r2SCAN meta-GGA gives tetragonal ordered ScIn0.75Ga0.25 (P4/mmm) (remark: metallic, and in good metals electrons carry most of the heat) a B/G of 1.82, a v_l of 4.72 km s⁻¹, a transverse wave speed c_T of 2.66 km s⁻¹, an average sound speed v_avg of 2.96 km s⁻¹, a Debye temperature of 318 K and a lower limit of lattice thermal conductivity of 0.73 W/(m K).

r2SCAN meta-GGA gives orthorhombic CuNi2Sc6 (Immm) (remark: metallic, and in good metals electrons carry most of the heat) a B/G of 2.97, a v_l of 5.12 km s⁻¹, a transverse wave speed c_T of 2.47 km s⁻¹, an average sound speed v_avg of 2.78 km s⁻¹, a Debye temperature of 309 K and a lower limit of lattice thermal conductivity of 0.78 W/(m K).

r2SCAN meta-GGA gives Sr3Cu4Si4 (Immm) (remark: metallic, and in good metals electrons carry most of the heat) a B/G of 1.77, a v_l of 5.21 km s⁻¹, a transverse wave speed c_T of 2.95 km s⁻¹, an average sound speed v_avg of 3.29 km s⁻¹, a Debye temperature of 361 K and a lower limit of lattice thermal conductivity of 0.84 W/(m K).

r2SCAN meta-GGA predicts that ZrTa6Sn6 (P6/mmm) (remark: metallic, and in good metals electrons carry most of the heat) has a B/G of 1.47, a v_l of 4.59 km s⁻¹, a transverse wave speed c_T of 2.74 km s⁻¹, an average sound speed v_avg of 3.03 km s⁻¹, a Debye temperature of 329 K and a lower limit of lattice thermal conductivity of 0.74 W/(m K).

r2SCAN meta-GGA predicts that tetragonal CaO4W (I4_1/amd) has a B/G of 2.76, a v_l of 4.75 km s⁻¹, a transverse wave speed c_T of 2.35 km s⁻¹, an average sound speed v_avg of 2.64 km s⁻¹, a Debye temperature of 318 K and a lower limit of lattice thermal conductivity of 0.86 W/(m K). As measured, CaO4W (tetragonal, I41/a) has a longitudinal speed of sound of 4.553 km/s (295 K, Hill average of measured adiabatic single-crystal elastic constants), a transverse speed of sound of 2.466 km/s (293 K, Hill average of measured adiabatic single-crystal elastic constants) and a Debye temperature of 348.1 K (295 K, from elastic constants, Hill average of measured adiabatic single-crystal elastic constants).

r2SCAN meta-GGA gives orthorhombic B6CrSc2 (Pbam) (remark: metallic, and in good metals electrons carry most of the heat) a B/G of 0.99, a v_l of 11.0 km s⁻¹, a transverse wave speed c_T of 7.21 km s⁻¹, an average sound speed v_avg of 7.89 km s⁻¹, a Debye temperature of 1116 K and a lower limit of lattice thermal conductivity of 3.2 W/(m K).

r2SCAN meta-GGA gives trigonal Mg4ScZn7 (P3m1) (remark: metallic, and in good metals electrons carry most of the heat) a B/G of 2.03, a v_l of 4.87 km s⁻¹, a transverse wave speed c_T of 2.65 km s⁻¹, an average sound speed v_avg of 2.96 km s⁻¹, a Debye temperature of 344 K and a lower limit of lattice thermal conductivity of 0.86 W/(m K).

r²SCAN+rVV10 predicts that hexagonal ordered WSe0.5S1.5 (P-6m2) has a B/G of 1.39, a v_l of 3.78 km s⁻¹, a transverse wave speed c_T of 2.29 km s⁻¹, an average sound speed v_avg of 2.53 km s⁻¹, a Debye temperature of 283 K and a lower limit of lattice thermal conductivity of 0.66 W/(m K).

r2SCAN meta-GGA gives SrCoOSe (P63mc) a B/G of 2.04, a v_l of 4.59 km s⁻¹, a transverse wave speed c_T of 2.50 km s⁻¹, an average sound speed v_avg of 2.79 km s⁻¹, a Debye temperature of 306 K and a lower limit of lattice thermal conductivity of 0.72 W/(m K).

r2SCAN meta-GGA predicts that tetragonal Au5InSr (I-4m2) (remark: metallic, and in good metals electrons carry most of the heat) has a B/G of 4.79, a v_l of 3.04 km s⁻¹, a transverse wave speed c_T of 1.23 km s⁻¹, an average sound speed v_avg of 1.39 km s⁻¹, a Debye temperature of 151 K and a lower limit of lattice thermal conductivity of 0.41 W/(m K).

r²SCAN+rVV10 gives C25H25BrO5 (P1) a B/G of 2.56, a v_l of 3.25 km s⁻¹, a transverse wave speed c_T of 1.65 km s⁻¹, an average sound speed v_avg of 1.85 km s⁻¹, a Debye temperature of 257 K and a lower limit of lattice thermal conductivity of 0.80 W/(m K).

r2SCAN meta-GGA predicts that monoclinic B10Ba4ClF2NaO18 (P2_1/c) has a B/G of 2.23, a v_l of 5.68 km s⁻¹, a transverse wave speed c_T of 3.01 km s⁻¹, an average sound speed v_avg of 3.37 km s⁻¹, a Debye temperature of 434 K and a lower limit of lattice thermal conductivity of 1.2 W/(m K).

r2SCAN meta-GGA gives CrB (Cmcm) (remark: metallic, and in good metals electrons carry most of the heat) a B/G of 1.19, a v_l of 9.79 km s⁻¹, a transverse wave speed c_T of 6.16 km s⁻¹, an average sound speed v_avg of 6.78 km s⁻¹, a Debye temperature of 999 K and a lower limit of lattice thermal conductivity of 3.0 W/(m K).

r²SCAN+rVV10 gives triclinic C6H15ClN2S (P-1) a B/G of 3.13, a v_l of 3.82 km s⁻¹, a transverse wave speed c_T of 1.81 km s⁻¹, an average sound speed v_avg of 2.04 km s⁻¹, a Debye temperature of 290 K and a lower limit of lattice thermal conductivity of 0.95 W/(m K).

r2SCAN meta-GGA predicts that tetragonal Ca2Cu4MgSi3 (P-4m2) (remark: metallic, and in good metals electrons carry most of the heat) has a B/G of 2.01, a v_l of 5.75 km s⁻¹, a transverse wave speed c_T of 3.14 km s⁻¹, an average sound speed v_avg of 3.50 km s⁻¹, a Debye temperature of 407 K and a lower limit of lattice thermal conductivity of 1.0 W/(m K).

r2SCAN meta-GGA predicts that trigonal BeSe2Zn (P3m1) has a B/G of 1.83, a v_l of 5.03 km s⁻¹, a transverse wave speed c_T of 2.83 km s⁻¹, an average sound speed v_avg of 3.14 km s⁻¹, a Debye temperature of 345 K and a lower limit of lattice thermal conductivity of 0.81 W/(m K).